crystal	space group	case	method	remark	result
Ca2Cr2O5	Cm	-	DFT-HSE06	not the ground state	unit-cell parameter a 7.698 angstrom; lattice parameter b 14.89 angstrom; unit-cell edge length c 5.356 angstrom
HfRhPtZn	I-4m2, No. 119	Ni dopant on a Pt site, sublattice concentration 1/8	DFT-r2SCAN	-	unit-cell parameter a 4.134 angstrom; unit-cell edge length c 7.215 angstrom; average distance from the impurity site to the 12 nearest atoms 2.766 angstrom; change in cell volume per atom -0.836 %
Li4Ca3Si2N6	C2/m, No. 12	P dopant on a N site (4-fold site), sublattice concentration 1/12	DFT-r2SCAN	-	unit-cell parameter a 5.928 angstrom; lattice parameter b 9.766 angstrom; unit-cell edge length c 6.043 angstrom; average distance from the impurity site to the 2 nearest atoms 2.259 angstrom; change in cell volume per atom 5.029 %
Mg3Hg2SeTe4	Cm, No. 8	-	DFT-HSE06	-	unit-cell parameter a 7.849 angstrom; lattice parameter b 4.554 angstrom; unit-cell edge length c 18.61 angstrom; crystal density 5.361 g cm⁻³; ⟨dNN⟩ 2.760 angstrom; average bond length from Se to its 4 closest atoms 2.689 angstrom
Sn4S5Te3	P3m1	Cl substituting for S (site 4 of 5), 1 in 15	r2SCAN+D3(BJ)	-	unit-cell parameter a 3.837 angstrom; unit-cell edge length c 24.98 angstrom; average distance from the impurity site to the 3 nearest atoms 2.813 angstrom; change in cell volume per atom 1.196 %
WPt2	Immm	-	DFT-r2SCAN	-	unit-cell parameter a 2.771 angstrom; lattice parameter b 3.958 angstrom; unit-cell edge length c 8.298 angstrom; crystal density 20.95 g cm⁻³; ⟨dNN⟩ 2.729 angstrom; closest atom–atom distance 2.708 angstrom
Ta3AlC2	P63/mmc	Li substituting for Al, 1 in 8	DFT-r2SCAN	-	unit-cell parameter a 3.096 angstrom; unit-cell edge length c 19.15 angstrom; average distance from the impurity site to the 12 nearest atoms 2.983 angstrom; change in cell volume per atom 0.295 %
BaIrGa6	P4/mmm, No. 123	K dopant on a Ba site, sublattice concentration 1/4	DFT-r2SCAN	-	unit-cell parameter a 4.388 angstrom; unit-cell edge length c 8.286 angstrom; average distance from the impurity site to the 16 nearest atoms 3.448 angstrom; change in cell volume per atom -0.415 %
La6NiSn2	Fm-3m, No. 225	Zn dopant on a Ni site, sublattice concentration 1/4	DFT-r2SCAN	-	unit-cell parameter a 10.41 angstrom; average distance from the impurity site to the 6 nearest atoms 2.786 angstrom; change in cell volume per atom 0.899 %
AuAg2In	I4/mmm, No. 139	Mg dopant on an Ag site, sublattice concentration 1/18	DFT-r2SCAN	-	unit-cell parameter a 4.096 angstrom; unit-cell edge length c 8.776 angstrom; average distance from the impurity site to the 12 nearest atoms 2.962 angstrom; change in cell volume per atom 0.369 %
Sr2CuO2Cl2	I4/mmm, No. 139	Te dopant on a Cl site, sublattice concentration 1/10	DFT-r2SCAN	-	unit-cell parameter a 3.970 angstrom; unit-cell edge length c 16.22 angstrom; average distance from the impurity site to the 14 nearest atoms 3.405 angstrom; change in cell volume per atom 3.384 %
LiC2HO2	P-1, No. 2	S dopant on an O site (site 2 of 2), sublattice concentration 1/16	DFT-r2SCAN	-	unit-cell parameter a 3.414 angstrom; lattice parameter b 5.033 angstrom; unit-cell edge length c 7.508 angstrom; average distance from the impurity site to its closest neighbour 1.710 angstrom; change in cell volume per atom 4.958 %